Calculated properties

At the PBEsol+DMFT level, Ir1 N1 Ti3 [Pm-3m, #221] shows a largest screened d-shell local moment in the paramagnetic phase of 0.118 μ_B, a largest instantaneous d-shell magnetic moment of 1.541 μ_B and a QP mass enhancement of 1.140. At the PBEsol+DMFT level, Ti4FeAu [P4/mmm] shows a largest screened d-shell local moment in the paramagnetic phase of 0.163 μ_B, a largest instantaneous d-shell magnetic moment of 1.674 μ_B and a QP mass enhancement of 1.208. At the PBEsol+DMFT level, P1 Pd2 Sn1 Sr1 [I4mm, #107] shows a largest screened d-shell local moment in the paramagnetic phase of 0.005 μ_B, a largest instantaneous d-shell magnetic moment of 0.680 μ_B and a QP mass enhancement of 1.013. According to PBEsol+DMFT, Co7 Ta2 [C2/m, #12] has a largest screened d-shell local moment in the paramagnetic phase of 0.533 μ_B, a largest instantaneous d-shell magnetic moment of 1.529 μ_B and a QP mass enhancement of 1.810. According to PBEsol+DMFT, Mn1 Se5 Ta1 [P2_1/m, #11] (-0.75% uniaxial strain along [010]) (remark: not the ground state) has a largest screened d-shell local moment in the paramagnetic phase of 3.641 μ_B and a largest instantaneous d-shell magnetic moment of 3.799 μ_B. According to PBEsol+DMFT, FeGeAl [I4mm] has a largest screened d-shell local moment in the paramagnetic phase of 0.714 μ_B, a largest instantaneous d-shell magnetic moment of 1.758 μ_B and a QP mass enhancement of 2.477. According to PBEsol+DMFT, Au5 Mo1 [P-62m, #189] (-1% biaxial strain in the (0001) plane) has a largest screened d-shell local moment in the paramagnetic phase of 1.115 μ_B, a largest instantaneous d-shell magnetic moment of 2.171 μ_B and a QP mass enhancement of 2.027. According to PBEsol+DMFT, Co3 Mn2 Ni1 Ru2 [P-4m2, #115] has a largest screened d-shell local moment in the paramagnetic phase of 2.066 μ_B and a largest instantaneous d-shell magnetic moment of 2.761 μ_B. According to PBEsol+DMFT, Fe5 Ga4 Mn1 [P4/mmm, #123] has a largest screened d-shell local moment in the paramagnetic phase of 2.155 μ_B and a largest instantaneous d-shell magnetic moment of 2.726 μ_B. At the PBEsol+DMFT level, Cu4 Ti3 [I4/mmm, #139] (-2.4% uniaxial strain along [001]) shows a largest screened d-shell local moment in the paramagnetic phase of 0.354 μ_B, a largest instantaneous d-shell magnetic moment of 1.694 μ_B and a QP mass enhancement of 1.321. At the PBEsol+DMFT level, Al1 Cr2 Ru3 [P4/mmm, #123] shows a largest screened d-shell local moment in the paramagnetic phase of 1.142 μ_B, a largest instantaneous d-shell magnetic moment of 2.305 μ_B and a QP mass enhancement of 1.863. At the PBEsol+DMFT level, Mo1 Pd3 Si5 [P3m1, #156] shows a largest screened d-shell local moment in the paramagnetic phase of 0.297 μ_B, a largest instantaneous d-shell magnetic moment of 1.842 μ_B and a QP mass enhancement of 1.130. According to PBEsol+DMFT, Cr4MgGa [P4/nmm] (remark: not the ground state) has a largest screened d-shell local moment in the paramagnetic phase of 1.200 μ_B, a largest instantaneous d-shell magnetic moment of 2.470 μ_B and a QP mass enhancement of 1.858. According to PBEsol+DMFT, Cu1 Fe1 Ga2 Ir2 Ti2 [P-4m2, #115] (-1% biaxial strain in the (001) plane) has a largest screened d-shell local moment in the paramagnetic phase of 0.897 μ_B, a largest instantaneous d-shell magnetic moment of 1.879 μ_B and a QP mass enhancement of 1.794. At the PBEsol+DMFT level, manganese(II) hydride (MnH2) [I4/mmm, #139] (remark: not the ground state) shows a largest screened d-shell local moment in the paramagnetic phase of 1.887 μ_B, a largest instantaneous d-shell magnetic moment of 2.563 μ_B and a QP mass enhancement of 4.364. According to PBEsol+DMFT, CaCuO2 [P4/mmm] (+5.4% shear strain between [001] and [100]) has a largest screened d-shell local moment in the paramagnetic phase of 0.221 μ_B, a largest instantaneous d-shell magnetic moment of 0.789 μ_B and a QP mass enhancement of 1.992.